## Ir2CuAl8 (Immm)
DFT (r2SCAN) results
absorption of a small sphere in water (400 to 700 nm): 11 μm²/μm³
absorption of a small sphere in water (700 to 1350 nm): 4.4 μm²/μm³

## tetragonal Mg₅PdIn₂ (#139)
DFT (r2SCAN) results
absorption of a small sphere in water (400 to 700 nm): 10 μm²/μm³
absorption of a small sphere in water (700 to 1350 nm): 2.4 μm²/μm³